Calculated properties

bare TiN(100) versus amorphous SiO$_{2}$ with 4.1 OH per nm², initial uptake of tetrakis(dimethylamido)molybdenum with no inhibitor, precursor at 10 Pa
functional: transition-state theory on r²SCAN+rVV10 (no better than guessing on published processes)
remark: this method missed its lab check on sticking probabilities; first steps on ideal surfaces, not a film's selectivity; one patch of a glass that a learned potential made; the slab has a lower form; this approach missed its lab check on selectivity; uptake on SiO2 may be too high; uptake on TiN(100) may be too high
decades of uptake selectivity, TiN(100) over SiO$_{2}$, at 150 °C: 0.0
decades of uptake selectivity, TiN(100) over SiO$_{2}$, at 250 °C: 0.0
decades of uptake selectivity, TiN(100) over SiO$_{2}$, at 350 °C: 0.0